DFT-r2SCAN predicts that the (100) orthorhombic GaB$_4$As$_5$ surface (space group No. 44) (5.2 Å slab) has an E$_{surf}$ of 1.20 J/m². LAK gives a sheet of HfTeSe4 (space group P2/m) (4 layers) (remark: doubtful) a hole effective mass (harmonic mean over directions) of 0.253 m0.